Simulation summary

Within an optimally tuned hybrid (PBE-based), DySF [P4/nmm] (remark: 4f levels left out) is found to have a theoretical band gap indirectness (E_dir − E_g) from the optimally tuned hybrid of 0.00 eV, a tuned fraction of short-range exact exchange of 30.4 % and a mean-square spread of the Wannier orbital chosen for optimal tuning of 2.70 Å².
Within an optimally tuned hybrid (PBE-based, with a spin-orbit correction), CdSnP2 chalcopyrite is found to have a theoretical band gap indirectness (E_dir − E_g) from the optimally tuned hybrid of 0.00 eV.
AlAsO4 [P2/c] was studied in an optimally tuned hybrid (PBE-based, with a spin-orbit correction), where its theoretical band gap indirectness (E_dir − E_g) from the optimally tuned hybrid equals 0.00 eV.
Within an optimally tuned hybrid (PBE-based, with a spin-orbit correction), InAlSe3 [Cmc21] is found to have a theoretical band gap indirectness (E_dir − E_g) from the optimally tuned hybrid of 0.12 eV.
Zn2SnON2 [I-4m2] was studied in an optimally tuned hybrid (PBE-based, with a spin-orbit correction), where its theoretical band gap indirectness (E_dir − E_g) from the optimally tuned hybrid equals 0.00 eV.
Within an optimally tuned hybrid (PBE-based), orthorhombic V2O5 [Pmmn] is found to have a theoretical band gap indirectness (E_dir − E_g) from the optimally tuned hybrid of 0.36 eV, a tuned fraction of short-range exact exchange of 19.0 % and a mean-square spread of the Wannier orbital chosen for optimal tuning of 1.07 Å².
CdZn3(CN2)4 [C2] was studied in an optimally tuned hybrid (PBE-based, with a spin-orbit correction), where its theoretical band gap indirectness (E_dir − E_g) from the optimally tuned hybrid equals 0.50 eV.
Bi2MgTiO6 [P21/c] was studied in an optimally tuned hybrid (PBE-based, with a spin-orbit correction), where its theoretical band gap indirectness (E_dir − E_g) from the optimally tuned hybrid equals 0.21 eV.